Calculated properties

Calculations on the reaction [CH3O3S]* + HfCp(NMe2)3 → NMe2* + [CH3O3S]Hf(C5H5)(NMe2)2 (HfCp(NMe2)3 = (cyclopentadienyl)tris(dimethylamido)hafnium) at a full inhibitor layer of methanesulfonic acid (bound by MeSO3H + NH2* → CH3SO3* + NH3; 3.4 per nm²), less one molecule per cell, on amorphous Si3N4 with 4.3 NH2 and 4.3 NH per nm² (1.16 nm² cell, gas at 10 Pa) with transition-state theory on optB88-vdW//r2SCAN+rVV10 (remark: not checked against measurements; a higher saddle may lie on the way; an unconfirmed saddle; its edge-sharing tetrahedra may be unusually reactive; one patch of a glass that a learned potential made; the slab has a lower form; with estimated vibrations) yield a log10 of the net rate per site in s⁻¹, ignoring competing reactions (150 °C) of -29.6, a log10 of the net rate per site in s⁻¹, ignoring competing reactions (250 °C) of -24.7 and a log10 of the net rate per site in s⁻¹, ignoring competing reactions (350 °C) of -21.4.
With transition-state theory on rev-vdW-DF2//r2SCAN+rVV10, we obtain for the reaction Hf(NEtMe)4 → C12H31HfN4* + H* (by C-H scission; Hf(NEtMe)4 = tetrakis(ethylmethylamido)hafnium) at a full inhibitor layer of pyridine (bound by pyridine → C5H4N* + ½ H2; 4.7 per nm²), less one molecule per cell, on bare W(110) surface (1.48 nm² supercell, gas pressure 10 Pa) (remark: not checked against measurements; assumes that the H is carried off; the inhibitors move aside, over an unknown barrier; with estimated vibrations) a log10 of the net rate per site in s⁻¹, ignoring competing reactions (150 °C) of -14.6, a log10 of the net rate per site in s⁻¹, ignoring competing reactions (250 °C) of -13.2 and a log10 of the net rate per site in s⁻¹, ignoring competing reactions (350 °C) of -12.2.
Calculations on the reaction O-H* + HfI4 → O-HfI3* + HI at a full inhibitor layer of butylphosphonic acid (bound by BuPO3H2 + OH* → PC4H10O3* + H2O; 3.4 per nm²), less one molecule per cell, on amorphous SiO₂ film surface with an areal OH density of 4.1/nm² (1.45 nm² supercell, gas pressure 10 Pa) with transition-state theory on optB88-vdW//r2SCAN+rVV10 (remark: not checked against measurements; an unconfirmed saddle; one patch of a glass that a learned potential made; the separated products may be too high; the slab has a lower form; with estimated vibrations) yield a log10 of the net rate per site in s⁻¹, ignoring competing reactions (150 °C) of -4.4, a log10 of the net rate per site in s⁻¹, ignoring competing reactions (250 °C) of -1.0 and a log10 of the net rate per site in s⁻¹, ignoring competing reactions (350 °C) of 1.2.
Calculations on the reaction Al(iBu)3 → C12H26Al* + H* (by C-H scission; Al(iBu)3 = triisobutylaluminium) on bare Mo(110) surface (1.54 nm² supercell, gas pressure 10 Pa) with transition-state theory on rev-vdW-DF2//r2SCAN+rVV10 (remark: this method missed its lab check on sticking probabilities; a lower path may exist; assumes that the H is carried off; with estimated vibrations) yield a log10 of the net rate per site in s⁻¹, ignoring competing reactions (150 °C) of 4.3, a log10 of the net rate per site in s⁻¹, ignoring competing reactions (250 °C) of 4.2, a log10 of the net rate per site in s⁻¹, ignoring competing reactions (350 °C) of 4.2 and a log10 of the net rate per site in s⁻¹, ignoring competing reactions (450 °C) of 4.1.
With transition-state theory on optB88-vdW//r2SCAN+rVV10, we obtain for the reaction Ru(dmbd)(CO)3 → Ru(dmbd)(CO)2* + CO* (Ru(dmbd)(CO)3 = tricarbonyl(2,3-dimethylbutadiene)ruthenium) on bare Ru(0001) surface (1.01 nm² supercell, gas pressure 10 Pa) (remark: r2SCAN+rVV10 missed its lab check on sticking probabilities; an upper limit; no saddle was found) a log10 of the net rate per site in s⁻¹, ignoring competing reactions (150 °C) of 4.2, a log10 of the net rate per site in s⁻¹, ignoring competing reactions (250 °C) of 4.1, a log10 of the net rate per site in s⁻¹, ignoring competing reactions (350 °C) of 4.1 and a log10 of the net rate per site in s⁻¹, ignoring competing reactions (450 °C) of 4.1.
Calculations on the reaction [C2H2N3]* + Hf(NMe2)4 → NMe2* + [C2H2N3]Hf(NMe2)3* (Hf(NMe2)4 = tetrakis(dimethylamido)hafnium) at a full inhibitor layer of 1,2,4-triazole (bound by triazole + OH* → C2H2N3* + H2O; 4.2 per nm²), less one molecule per cell, on amorphous HfO₂ film surface with an areal OH density of 6.7/nm² (1.19 nm² supercell, gas pressure 10 Pa) with transition-state theory on ωB97M-V//r2SCAN+rVV10 (remark: not checked against measurements; from a constrained structure, not a true saddle; one patch of a glass that a learned potential made; the product can fall back, so it assumes a further step that takes 1 s; with estimated vibrations) yield a log10 of the net rate per site in s⁻¹, ignoring competing reactions (150 °C) of -10.0, a log10 of the net rate per site in s⁻¹, ignoring competing reactions (250 °C) of -12.0 and a log10 of the net rate per site in s⁻¹, ignoring competing reactions (350 °C) of -13.4.
With transition-state theory on optB88-vdW//r2SCAN+rVV10, we obtain for the reaction PhSH → SH* + C6H5* (PhSH = benzenethiol) on pristine TiN(100) (1.16 nm² supercell, gas pressure 10 Pa) (remark: r2SCAN+rVV10 missed its lab check on sticking probabilities; the product can fall back, so it assumes a further step that takes 1 s; with estimated vibrations) a log10 of the net rate per site in s⁻¹, ignoring competing reactions (150 °C) of 2.0, a log10 of the net rate per site in s⁻¹, ignoring competing reactions (250 °C) of -0.9, a log10 of the net rate per site in s⁻¹, ignoring competing reactions (350 °C) of -2.9 and a log10 of the net rate per site in s⁻¹, ignoring competing reactions (450 °C) of -4.4.
With transition-state theory on r2SCAN+rVV10, we obtain for the reaction [C4H9O3P]H* + MoCl5 → [C4H9O3P]MoCl4* + HCl at a full inhibitor layer of butylphosphonic acid (bound by BuPO3H2 + OH* → PC4H10O3* + H2O; 1.4 per nm²), less one molecule per cell, on amorphous WO₃ with an OH density of 4.1 nm⁻², as a model of native W oxide (1.46 nm² supercell, gas pressure 10 Pa) (remark: not checked against measurements; from a constrained structure, not a true saddle; one patch of a glass that a learned potential made; the true top may be higher; with estimated vibrations) a log10 of the net rate per site in s⁻¹, ignoring competing reactions (250 °C) of 3.1, a log10 of the net rate per site in s⁻¹, ignoring competing reactions (400 °C) of 2.2 and a log10 of the net rate per site in s⁻¹, ignoring competing reactions (550 °C) of 1.7.
With transition-state theory on HSE06-D3(BJ)//r2SCAN+rVV10, we obtain for the reaction AsH3 → AsH2* + H* (with the H going to the surface's O) on amorphous Al₂O₃ film surface with an areal OH density of 7.2/nm² (1.11 nm² supercell, gas pressure 10 Pa) (remark: r2SCAN+rVV10 missed its lab check on sticking probabilities; a lower path may exist; one patch of a glass that a learned potential made; the product can fall back, so it assumes a further step that takes 1 s; the slab has a lower form) a log10 of the net rate per site in s⁻¹, ignoring competing reactions (150 °C) of -11.3, a log10 of the net rate per site in s⁻¹, ignoring competing reactions (250 °C) of -11.2, a log10 of the net rate per site in s⁻¹, ignoring competing reactions (350 °C) of -11.2 and a log10 of the net rate per site in s⁻¹, ignoring competing reactions (450 °C) of -11.1.
Calculations on the reaction Ru(dmbd)(CO)3 → Ru(dmbd)(CO)2* + CO* (Ru(dmbd)(CO)3 = tricarbonyl(2,3-dimethylbutadiene)ruthenium) at a full inhibitor layer of butylphosphonic acid (bound by BuPO3H2 → PC4H10O3* + ½ H2; 5.4 per nm²), less one molecule per cell, on bare Cu(111) (1.48 nm² cell, gas at 10 Pa) with transition-state theory on rev-vdW-DF2//r2SCAN+rVV10 (remark: not checked against measurements; a higher saddle may lie on the way; from a constrained structure, not a true saddle; the inhibitors move aside, over an unknown barrier; the product can fall back, so it assumes a further step that takes 1 s; the reference layer relaxed to a lower form; the top may be a constrained point on the way into the layer; with estimated vibrations) yield a log10 of the net rate per site in s⁻¹, ignoring competing reactions (150 °C) of -37.5, a log10 of the net rate per site in s⁻¹, ignoring competing reactions (250 °C) of -33.5 and a log10 of the net rate per site in s⁻¹, ignoring competing reactions (350 °C) of -30.8.